Calculated properties

One H2 molecule in InGaZnO4 (amorphous) (bottleneck ring of one model cell (2 Ga, 1 In, 1 Zn, 4 O), center-to-nearest-atom distance 1.75 Å in the undisturbed glass, minimum contact distance 1.88 Å (H···O)) was studied in PBE0-D3(BJ) on r²SCAN+rVV10 geometries (remark: not checked against measurements; a learned potential made the glass; for the intact gas, which may also react with the glass; a lower path may be missing), where its Ea for permeation (highest transition state on the easiest route through the glass vs. the free gas) equals 1.75 eV and its percolation barrier for diffusion through the glass, measured from the deepest site equals 1.59 eV.

Within ωB97M-V//ωB97X-D3(BJ), the gas-phase dissociation Nb(NtBu)(OH)⁻ → Nb(NtBu)⁻ + OH (remark: not checked against measurements; a ground state's spin is unsure) is found to have a dissociation energy D_0 of 4.82 eV.